Relaxed structures from a DFT study of these cases, among others:
- the reaction HCl(g) → HCl(surface, split or whole) on AlN(10-10), with one OH on each top Al and one H on each top N, after adsorbing 1.1 HCl per nm²
- the removal of one surface atom as NH3(g) on AlN(10-10), with one OH on each top Al and one H on each top N, after adsorbing 1.1 HCl per nm²
- the reaction HCl(g) → HCl(surface, split or whole) on AlN(10-10), with one OH on each top Al and one H on each top N, after adsorbing 2.2 HCl per nm²
- the removal of one surface atom as NH3(g) on AlN(10-10), with one OH on each top Al and one H on each top N, after adsorbing 2.2 HCl per nm²
- the reaction HCl(g) → HCl(surface, split or whole) on AlN(10-10), with one OH on each top Al and one H on each top N, after adsorbing 4.3 HCl per nm²
- the removal of one surface atom as AlCl3(g) on AlN(10-10), with one OH on each top Al and one H on each top N, after adsorbing 4.3 HCl per nm²
- the removal of one surface atom as NH3(g) on AlN(10-10), with one OH on each top Al and one H on each top N, after adsorbing 4.3 HCl per nm²
- the reaction HCl(g) → HCl(surface, split or whole) on AlN(10-10), with one OH on each top Al and one H on each top N, after adsorbing 6.5 HCl per nm²

They can include metastable forms and reference structures, such as a clean host or a free molecule. Learned potentials proposed many of the starting structures, and made any amorphous part.

The surface at one coverage (Al48Cl6H30N48O12), relaxed in r2SCAN+rVV10 with the first 66 atoms held:
144
Lattice="10.556 0 0 -4.6852 8.7729 0 0 0 33" pbc="T T F"
H 3.759 1.331 2
H 6.495 2.793 2.001
H -1.322 4.256 2
H 1.415 5.717 2.001
H 4.154 7.18 2
H -3.665 8.642 2.001
O 1.744 0.235 2.521
O 4.482 1.697 2.521
O 7.219 3.159 2.521
O -0.599 4.622 2.521
O 2.139 6.083 2.521
O 4.877 7.546 2.521
H 8.129 1.276 3.295
H 0.311 2.738 3.295
H 3.049 4.2 3.295
H 5.787 5.662 3.295
H -2.032 7.125 3.295
H 0.706 8.587 3.295
Al 1.777 6.558 4.15
Al 1.382 0.71 4.15
N 8.305 0.917 4.241
Al 4.12 2.172 4.15
N 0.487 2.38 4.241
Al 6.857 3.634 4.15
N 3.225 3.842 4.241
Al -0.961 5.096 4.15
N 5.963 5.304 4.241
N -1.856 6.766 4.241
Al 4.515 8.021 4.15
N 0.882 8.228 4.241
Al 6.636 0.75 5.088
N 3.014 0.944 5.072
Al -1.182 2.212 5.088
N 5.751 2.406 5.072
Al 1.556 3.675 5.088
N 8.489 3.868 5.072
Al 4.293 5.137 5.088
N 0.671 5.33 5.072
Al -3.525 6.599 5.088
N 3.409 6.792 5.072
Al -0.787 8.061 5.088
N -4.409 8.254 5.072
Al 0 -0.001 6.861
N 6.924 0.212 6.869
Al 2.738 1.462 6.861
N -0.894 1.675 6.868
Al 5.475 2.924 6.861
N 1.844 3.137 6.868
Al -2.343 4.386 6.861
N 4.582 4.599 6.869
Al 0.395 5.848 6.861
N -3.237 6.061 6.869
Al 3.133 7.31 6.861
N -0.499 7.523 6.869
Al 5.278 0.001 7.768
N 1.645 0.212 7.762
Al 8.015 1.463 7.768
N 4.383 1.675 7.762
Al 0.197 2.925 7.768
N 7.121 3.137 7.762
Al 2.935 4.387 7.768
N -0.697 4.599 7.762
Al 5.673 5.849 7.768
N 2.041 6.061 7.762
Al -2.145 7.311 7.768
N 4.778 7.523 7.762
Al -0.974 5.127 9.548
Al 1.754 6.578 9.538
N -1.877 6.795 9.548
Al 4.508 8.048 9.546
Al 1.377 0.732 9.555
N 8.291 0.947 9.573
Al 4.109 2.181 9.558
N 0.459 2.397 9.573
Al 6.849 3.654 9.551
N 3.215 3.859 9.569
N 5.958 5.333 9.566
N 0.874 8.259 9.561
N 5.757 2.406 10.448
N -2.066 3.878 10.448
Al 4.306 5.125 10.437
N 0.676 5.319 10.425
N 3.408 6.786 10.4
Al 6.645 0.733 10.463
N 3.017 0.944 10.455
Al 9.365 2.193 10.494
Al 1.555 3.648 10.451
Al -3.505 6.589 10.461
Al -0.766 8.034 10.487
N -4.406 8.272 10.457
Al 10.524 0.045 12.241
Al 2.783 1.46 12.249
Al 5.467 2.942 12.223
Al -2.337 4.379 12.231
Al 0.385 5.895 12.205
Al 3.133 7.264 12.18
N -0.541 7.445 12.206
N 6.996 0.172 12.267
N 9.599 1.681 12.341
N 1.807 3.104 12.266
N 4.608 4.63 12.262
N 7.326 6.04 12.299
H 1.375 8.749 12.658
O 2.103 5.937 12.82
O 4.82 7.429 12.768
O 1.662 0.153 12.93
O 7.159 3.085 12.9
O -0.657 4.546 12.911
O 4.271 1.954 13.003
Al 0.17 2.953 13.135
Al 2.952 4.333 13.094
Al 5.664 5.895 13.108
Al -2.103 7.348 13.075
Al 7.88 1.425 13.43
H 5.493 1.592 14.533
N 6.445 1.402 14.86
N -1.858 6.957 14.941
N 0.441 2.731 14.999
N 2.952 4.309 15.006
Cl 9.072 0.372 15.09
H 0.118 1.771 15.191
H -2.096 5.989 15.217
H -0.854 7.087 15.187
H 6.41 0.499 15.341
H 3.916 4.368 15.339
H 2.545 5.227 15.273
Cl 5.737 5.771 15.252
H -0.339 3.271 15.441
H -2.392 7.582 15.54
H 6.7 2.108 15.554
Cl 1.176 6.973 15.819
Al 1.995 3.028 15.988
Cl 3.139 1.211 16.099
Cl 8.374 3.915 16.105
H -0.083 6.373 17.364
H -1.214 5.132 17.465
H -3.874 7.27 17.528
H -2.964 8.597 17.806
Cl 1.564 3.667 17.979
N -0.831 5.964 17.972
H -1.627 6.638 18.116
N -3.156 7.655 18.136
H -0.417 5.664 18.848
H -3.587 7.755 19.048

The surface at one coverage (Al48Cl8H32N48O12), relaxed in r2SCAN+rVV10 with the first 66 atoms held:
148
Lattice="10.556 0 0 -4.6852 8.7729 0 0 0 33" pbc="T T F"
H 3.759 1.331 2
H 6.495 2.793 2.001
H -1.322 4.256 2
H 1.415 5.717 2.001
H 4.154 7.18 2
H -3.665 8.642 2.001
O 1.744 0.235 2.521
O 4.482 1.697 2.521
O 7.219 3.159 2.521
O -0.599 4.622 2.521
O 2.139 6.083 2.521
O 4.877 7.546 2.521
H 8.129 1.276 3.295
H 0.311 2.738 3.295
H 3.049 4.2 3.295
H 5.787 5.662 3.295
H -2.032 7.125 3.295
H 0.706 8.587 3.295
Al 1.777 6.558 4.15
Al 1.382 0.71 4.15
N 8.305 0.917 4.241
Al 4.12 2.172 4.15
N 0.487 2.38 4.241
Al 6.857 3.634 4.15
N 3.225 3.842 4.241
Al -0.961 5.096 4.15
N 5.963 5.304 4.241
N -1.856 6.766 4.241
Al 4.515 8.021 4.15
N 0.882 8.228 4.241
Al 6.636 0.75 5.088
N 3.014 0.944 5.072
Al -1.182 2.212 5.088
N 5.751 2.406 5.072
Al 1.556 3.675 5.088
N 8.489 3.868 5.072
Al 4.293 5.137 5.088
N 0.671 5.33 5.072
Al -3.525 6.599 5.088
N 3.409 6.792 5.072
Al -0.787 8.061 5.088
N -4.409 8.254 5.072
Al 0 -0.001 6.861
N 6.924 0.212 6.869
Al 2.738 1.462 6.861
N -0.894 1.675 6.868
Al 5.475 2.924 6.861
N 1.844 3.137 6.868
Al -2.343 4.386 6.861
N 4.582 4.599 6.869
Al 0.395 5.848 6.861
N -3.237 6.061 6.869
Al 3.133 7.31 6.861
N -0.499 7.523 6.869
Al 5.278 0.001 7.768
N 1.645 0.212 7.762
Al 8.015 1.463 7.768
N 4.383 1.675 7.762
Al 0.197 2.925 7.768
N 7.121 3.137 7.762
Al 2.935 4.387 7.768
N -0.697 4.599 7.762
Al 5.673 5.849 7.768
N 2.041 6.061 7.762
Al -2.145 7.311 7.768
N 4.778 7.523 7.762
Al 1.369 0.73 9.546
N 8.292 0.942 9.557
Al 4.116 2.196 9.553
N 0.476 2.409 9.556
Al 6.839 3.655 9.552
N 3.214 3.867 9.564
Al -0.975 5.117 9.554
N 5.949 5.33 9.563
Al 1.767 6.582 9.55
N -1.87 6.792 9.566
Al 4.497 8.037 9.551
N 0.867 8.254 9.562
N 3.021 0.948 10.436
Al -1.176 2.201 10.448
N 8.476 3.872 10.448
N 0.679 5.338 10.448
N 6.144 8.251 10.43
Al 6.649 0.73 10.462
N 5.758 2.408 10.464
Al 1.565 3.658 10.456
Al 4.309 5.112 10.468
Al 7.039 6.577 10.469
N 3.408 6.783 10.453
Al -0.778 8.041 10.464
Al -0.007 0.035 12.203
N 6.925 0.201 12.241
Al 2.717 1.473 12.21
N -0.874 1.692 12.231
Al -2.35 4.402 12.239
Al 0.377 5.859 12.231
Al 3.129 7.322 12.238
Al 5.489 2.93 12.261
N 1.829 3.126 12.265
N 4.595 4.588 12.262
N -3.23 6.058 12.283
N -0.519 7.505 12.279
O 1.668 0.17 12.849
O -0.673 4.555 12.864
N 4.812 7.516 13.032
N 4.386 1.613 13.051
Al 0.16 2.966 13.132
N 7.169 3.103 13.115
N 2.049 6.002 13.095
Al 8.054 1.413 13.199
Al 2.962 4.343 13.173
Al 5.668 5.854 13.207
Al -2.185 7.357 13.161
Al 0.618 8.742 13.171
H 4.225 1.917 14.019
H 4.599 7.914 13.967
H 7.078 3.346 14.122
H 1.897 6.334 14.058
O 8.395 0.651 14.677
O 5.641 5.617 14.917
Cl 0.169 2.708 15.223
Cl 3.317 3.654 15.167
Cl 0.916 8.253 15.211
Cl -2.187 7.121 15.256
H 6.217 5.01 15.435
H 8.661 0.987 15.539
H 4.633 6.082 15.817
Cl 7.423 3.654 16.344
O 3.844 6.518 16.375
H 1.921 1.635 16.691
H 4.158 7.336 16.882
H 3.346 5.882 16.992
H -1.309 5.251 17.143
H 6.856 2.212 17.58
Cl 9.43 0.225 17.719
N 1.896 1.668 17.709
H 0.251 5.298 17.878
N -0.743 5.651 17.898
H -0.704 6.691 17.863
H 0.994 1.269 17.998
H 1.98 2.67 17.981
H 7.69 0.936 18.132
H 2.7 1.11 18.078
Cl 2.197 4.808 18.167
H 5.986 0.922 18.267
O 6.846 1.488 18.281
Cl -0.312 8.732 18.464
H -1.159 5.382 18.785

The surface at one coverage (Al48Cl8H32N48O12), relaxed in r2SCAN+rVV10 with the first 66 atoms held:
148
Lattice="10.556 0 0 -4.6852 8.7729 0 0 0 33" pbc="T T F"
H 3.759 1.331 2
H 6.495 2.793 2.001
H -1.322 4.256 2
H 1.415 5.717 2.001
H 4.154 7.18 2
H -3.665 8.642 2.001
O 1.744 0.235 2.521
O 4.482 1.697 2.521
O 7.219 3.159 2.521
O -0.599 4.622 2.521
O 2.139 6.083 2.521
O 4.877 7.546 2.521
H 8.129 1.276 3.295
H 0.311 2.738 3.295
H 3.049 4.2 3.295
H 5.787 5.662 3.295
H -2.032 7.125 3.295
H 0.706 8.587 3.295
Al 1.777 6.558 4.15
Al 1.382 0.71 4.15
N 8.305 0.917 4.241
Al 4.12 2.172 4.15
N 0.487 2.38 4.241
Al 6.857 3.634 4.15
N 3.225 3.842 4.241
Al -0.961 5.096 4.15
N 5.963 5.304 4.241
N -1.856 6.766 4.241
Al 4.515 8.021 4.15
N 0.882 8.228 4.241
Al 6.636 0.75 5.088
N 3.014 0.944 5.072
Al -1.182 2.212 5.088
N 5.751 2.406 5.072
Al 1.556 3.675 5.088
N 8.489 3.868 5.072
Al 4.293 5.137 5.088
N 0.671 5.33 5.072
Al -3.525 6.599 5.088
N 3.409 6.792 5.072
Al -0.787 8.061 5.088
N -4.409 8.254 5.072
Al 0 -0.001 6.861
N 6.924 0.212 6.869
Al 2.738 1.462 6.861
N -0.894 1.675 6.868
Al 5.475 2.924 6.861
N 1.844 3.137 6.868
Al -2.343 4.386 6.861
N 4.582 4.599 6.869
Al 0.395 5.848 6.861
N -3.237 6.061 6.869
Al 3.133 7.31 6.861
N -0.499 7.523 6.869
Al 5.278 0.001 7.768
N 1.645 0.212 7.762
Al 8.015 1.463 7.768
N 4.383 1.675 7.762
Al 0.197 2.925 7.768
N 7.121 3.137 7.762
Al 2.935 4.387 7.768
N -0.697 4.599 7.762
Al 5.673 5.849 7.768
N 2.041 6.061 7.762
Al -2.145 7.311 7.768
N 4.778 7.523 7.762
Al 4.098 2.209 9.546
Al -0.992 5.106 9.534
Al 1.768 6.572 9.531
Al 4.521 8.05 9.534
Al 1.389 0.747 9.551
N 8.306 0.957 9.569
N 0.489 2.411 9.578
Al 6.82 3.647 9.551
N 3.21 3.872 9.579
N 5.937 5.321 9.578
N -1.887 6.788 9.568
N 0.867 8.259 9.576
Al 6.65 0.759 10.44
N 8.462 3.852 10.413
N 0.665 5.313 10.365
N 3.428 6.788 10.365
Al -0.801 8.055 10.44
N -4.38 8.268 10.413
N 3.037 0.977 10.477
Al -1.148 2.203 10.492
N 5.712 2.406 10.478
Al 1.576 3.654 10.514
Al 4.3 5.108 10.514
Al 7.02 6.565 10.492
Al 0.374 5.807 12.12
Al 3.179 7.305 12.12
Al 0.051 0.027 12.184
N 7.105 0.245 12.206
Al 8.162 4.359 12.185
N -0.627 7.391 12.205
Al 2.777 1.518 12.272
N -0.808 1.688 12.321
Al 5.407 2.922 12.272
N 7.26 5.996 12.321
N 1.866 3.166 12.372
N 4.544 4.595 12.372
O -0.692 4.511 12.707
O 2.045 6.052 12.657
O 4.849 7.47 12.706
O 1.768 0.132 12.833
H 6.265 0.13 12.775
O 7.121 2.99 12.834
H -0.065 8.025 12.775
Al 8.131 1.511 13.228
O 4.395 1.653 13.178
Al -2.251 7.242 13.228
Al 2.848 4.549 13.348
Al 0.19 3.019 13.384
Al 5.598 5.907 13.385
H 0.917 0.867 14.722
H 6.976 4.098 14.72
H -0.627 6.011 14.806
Cl 0.924 8.149 14.824
H 3.578 8.253 14.808
N 8.356 0.499 14.872
N 0.809 1.872 14.864
N 6.205 4.751 14.864
N -1.532 6.489 14.868
Cl 1.019 4.725 14.989
Cl 3.719 6.168 14.989
Al 4.587 1.29 15.141
Cl -1.706 3.246 15.078
Cl 6.467 7.605 15.07
H 1.721 2.191 15.183
H 5.429 4.174 15.181
H 9.249 0.671 15.331
H -2.166 5.825 15.308
Cl 3.538 3.252 15.352
H 7.661 0.818 15.556
H -1.428 7.236 15.563
H 0.224 1.95 15.702
H 6.47 5.273 15.706
Cl 3.117 0.406 16.55
Cl 6.136 2.019 16.551
H -2.184 4.582 17.432
H 5.796 8.755 17.418
N -0.408 0.937 17.504
N 7.64 5.281 17.503
H 9.263 0.908 17.998
H -2.538 6.068 18.02
H 0.254 1.417 18.104
H 6.91 4.869 18.075

The surface at one coverage (Al48Cl8H32N48O12), relaxed in r2SCAN+rVV10 with the first 66 atoms held:
148
Lattice="10.556 0 0 -4.6852 8.7729 0 0 0 33" pbc="T T F"
H 3.759 1.331 2
H 6.495 2.793 2.001
H -1.322 4.256 2
H 1.415 5.717 2.001
H 4.154 7.18 2
H -3.665 8.642 2.001
O 1.744 0.235 2.521
O 4.482 1.697 2.521
O 7.219 3.159 2.521
O -0.599 4.622 2.521
O 2.139 6.083 2.521
O 4.877 7.546 2.521
H 8.129 1.276 3.295
H 0.311 2.738 3.295
H 3.049 4.2 3.295
H 5.787 5.662 3.295
H -2.032 7.125 3.295
H 0.706 8.587 3.295
Al 1.777 6.558 4.15
Al 1.382 0.71 4.15
N 8.305 0.917 4.241
Al 4.12 2.172 4.15
N 0.487 2.38 4.241
Al 6.857 3.634 4.15
N 3.225 3.842 4.241
Al -0.961 5.096 4.15
N 5.963 5.304 4.241
N -1.856 6.766 4.241
Al 4.515 8.021 4.15
N 0.882 8.228 4.241
Al 6.636 0.75 5.088
N 3.014 0.944 5.072
Al -1.182 2.212 5.088
N 5.751 2.406 5.072
Al 1.556 3.675 5.088
N 8.489 3.868 5.072
Al 4.293 5.137 5.088
N 0.671 5.33 5.072
Al -3.525 6.599 5.088
N 3.409 6.792 5.072
Al -0.787 8.061 5.088
N -4.409 8.254 5.072
Al 0 -0.001 6.861
N 6.924 0.212 6.869
Al 2.738 1.462 6.861
N -0.894 1.675 6.868
Al 5.475 2.924 6.861
N 1.844 3.137 6.868
Al -2.343 4.386 6.861
N 4.582 4.599 6.869
Al 0.395 5.848 6.861
N -3.237 6.061 6.869
Al 3.133 7.31 6.861
N -0.499 7.523 6.869
Al 5.278 0.001 7.768
N 1.645 0.212 7.762
Al 8.015 1.463 7.768
N 4.383 1.675 7.762
Al 0.197 2.925 7.768
N 7.121 3.137 7.762
Al 2.935 4.387 7.768
N -0.697 4.599 7.762
Al 5.673 5.849 7.768
N 2.041 6.061 7.762
Al -2.145 7.311 7.768
N 4.778 7.523 7.762
Al 1.367 0.74 9.545
Al 4.106 2.193 9.545
Al 6.846 3.66 9.542
Al -0.984 5.119 9.547
Al 1.767 6.571 9.546
Al 4.507 8.035 9.546
N 8.304 0.945 9.569
N 0.477 2.419 9.575
N 3.215 3.867 9.566
N 5.95 5.33 9.565
N -1.883 6.794 9.573
N 0.864 8.248 9.57
Al 6.654 0.726 10.448
N 3 0.959 10.444
N 5.767 2.395 10.403
N 0.664 5.328 10.418
N 3.419 6.778 10.429
N -4.407 8.262 10.427
Al -1.17 2.211 10.468
Al 1.583 3.668 10.489
N 8.477 3.883 10.455
Al 4.317 5.096 10.487
Al 7.021 6.574 10.491
Al -0.794 8.05 10.46
Al 0.006 0.006 12.198
Al 2.745 1.522 12.239
Al 5.493 2.9 12.185
Al 8.157 4.411 12.248
Al 0.388 5.833 12.19
Al 3.148 7.28 12.205
N 6.959 0.164 12.261
N -0.856 1.673 12.29
N 1.865 3.182 12.327
N 4.621 4.528 12.267
N 7.268 6.069 12.33
N -0.518 7.477 12.279
O 4.49 1.503 12.728
O 7.184 2.987 12.831
O 2.047 5.984 12.836
O 1.681 0.183 12.866
O -0.696 4.553 12.859
O 4.838 7.47 12.852
Al -2.19 7.345 13.143
Al 0.613 8.73 13.111
Al 8.041 1.429 13.16
Al 0.195 2.987 13.167
Al 3.047 4.454 13.395
Al 5.512 5.803 13.402
N 3.944 5.697 14.625
H 3.449 6.544 14.893
Cl 3.482 2.834 14.968
N -2.149 7.441 15.045
Cl 6.753 4.924 15.09
Cl 8.336 0.891 15.181
Cl 0.745 8.262 15.178
Cl 0.28 2.963 15.288
H -1.751 8.325 15.364
H 4.126 5.224 15.502
H -3.083 7.424 15.451
H -1.616 6.693 15.616
H -1.235 4.694 16.687
N -0.943 5.659 16.787
H 0.068 5.662 16.914
H 2.551 2.879 16.984
H 5.879 5.76 17.059
H -1.362 6.033 17.634
Cl 2.422 6.096 17.861
N 2.528 2.842 18.01
N 5.599 5.958 18.026
H 4.587 6.206 18.041
H 1.182 7.879 18.167
Cl -2.615 8.357 18.2
H 2.083 1.961 18.298
H 3.53 2.863 18.339
H 2.064 3.693 18.339
H -0.445 8.433 18.348
H 5.503 0.789 18.426
H 6.202 6.714 18.381
H 5.708 5.057 18.536
N 0.552 8.573 18.619
Cl 5.516 2.92 18.776
H 0.618 8.439 19.624

The surface at one coverage (Al48Cl8H32N48O12), relaxed in r2SCAN+rVV10 with the first 66 atoms held:
148
Lattice="10.556 0 0 -4.6852 8.7729 0 0 0 33" pbc="T T F"
H 3.759 1.331 2
H 6.495 2.793 2.001
H -1.322 4.256 2
H 1.415 5.717 2.001
H 4.154 7.18 2
H -3.665 8.642 2.001
O 1.744 0.235 2.521
O 4.482 1.697 2.521
O 7.219 3.159 2.521
O -0.599 4.622 2.521
O 2.139 6.083 2.521
O 4.877 7.546 2.521
H 8.129 1.276 3.295
H 0.311 2.738 3.295
H 3.049 4.2 3.295
H 5.787 5.662 3.295
H -2.032 7.125 3.295
H 0.706 8.587 3.295
Al 1.777 6.558 4.15
Al 1.382 0.71 4.15
N 8.305 0.917 4.241
Al 4.12 2.172 4.15
N 0.487 2.38 4.241
Al 6.857 3.634 4.15
N 3.225 3.842 4.241
Al -0.961 5.096 4.15
N 5.963 5.304 4.241
N -1.856 6.766 4.241
Al 4.515 8.021 4.15
N 0.882 8.228 4.241
Al 6.636 0.75 5.088
N 3.014 0.944 5.072
Al -1.182 2.212 5.088
N 5.751 2.406 5.072
Al 1.556 3.675 5.088
N 8.489 3.868 5.072
Al 4.293 5.137 5.088
N 0.671 5.33 5.072
Al -3.525 6.599 5.088
N 3.409 6.792 5.072
Al -0.787 8.061 5.088
N -4.409 8.254 5.072
Al 0 -0.001 6.861
N 6.924 0.212 6.869
Al 2.738 1.462 6.861
N -0.894 1.675 6.868
Al 5.475 2.924 6.861
N 1.844 3.137 6.868
Al -2.343 4.386 6.861
N 4.582 4.599 6.869
Al 0.395 5.848 6.861
N -3.237 6.061 6.869
Al 3.133 7.31 6.861
N -0.499 7.523 6.869
Al 5.278 0.001 7.768
N 1.645 0.212 7.762
Al 8.015 1.463 7.768
N 4.383 1.675 7.762
Al 0.197 2.925 7.768
N 7.121 3.137 7.762
Al 2.935 4.387 7.768
N -0.697 4.599 7.762
Al 5.673 5.849 7.768
N 2.041 6.061 7.762
Al -2.145 7.311 7.768
N 4.778 7.523 7.762
Al 6.845 3.657 9.547
Al 1.756 6.575 9.549
N -1.875 6.795 9.549
Al 4.503 8.046 9.543
Al 1.383 0.728 9.555
N 8.29 0.948 9.572
Al 4.104 2.181 9.56
N 0.466 2.396 9.566
N 3.214 3.863 9.566
Al -0.967 5.132 9.55
N 5.958 5.336 9.565
N 0.868 8.252 9.561
Al 6.627 0.736 10.44
N 5.755 2.412 10.443
N -2.066 3.878 10.443
Al 4.307 5.125 10.442
N 0.679 5.319 10.44
N 3.414 6.797 10.424
N -4.411 8.259 10.449
N 3.015 0.939 10.456
Al 9.379 2.199 10.466
Al 1.559 3.649 10.457
Al -3.501 6.586 10.461
Al -0.767 8.027 10.508
Al -0.004 0.018 12.218
N 6.993 0.192 12.245
Al 5.439 2.944 12.228
Al -2.344 4.415 12.213
Al 0.384 5.879 12.239
Al 3.136 7.271 12.208
N -0.551 7.421 12.224
Al 2.791 1.467 12.258
N 9.638 1.659 12.31
N 1.807 3.108 12.258
N 4.597 4.644 12.255
N -3.239 6.066 12.307
H 6.071 0.054 12.689
O 1.658 0.163 12.921
O 7.151 3.097 12.876
O -0.68 4.513 12.905
O 2.107 5.956 12.856
O 4.811 7.475 12.896
O 4.305 1.891 12.971
Al 2.936 4.336 13.12
Al 5.659 5.884 13.138
Al -2.101 7.366 13.126
Al 7.964 1.506 13.177
Al 0.192 2.946 13.167
N 3.107 4.003 14.935
N 0.425 2.588 14.98
H 3.847 3.308 15.043
N -1.893 7.2 15.027
H 0.586 1.592 15.135
Cl 5.904 5.524 15.229
Cl 7.963 1.119 15.266
H -1.071 6.635 15.287
H 3.465 4.836 15.401
H -1.738 8.134 15.438
H -0.449 2.76 15.481
H -2.66 6.796 15.573
Cl 0.708 5.52 15.768
Cl 2.906 1.365 16.334
Al 1.745 3.42 16.278
H 6.41 2.875 17.07
H 5.109 3.618 17.829
Cl 0.262 2.848 17.946
Cl 3.097 4.418 17.899
H 0.707 6.087 17.892
N 6.059 3.22 17.961
Cl -2.755 6.074 18.244
H 6.688 3.967 18.296
H 1.623 1.071 18.635
H 5.962 2.406 18.607
H -0.711 6.077 18.758
N 0.319 6.241 18.832
H -2.759 8.176 18.826
H 0.495 7.226 19.126
N 2.089 0.357 19.212
H 3.127 0.533 19.231
Cl 5.186 0.566 19.459
H 0.753 5.567 19.456
H 1.725 0.404 20.157
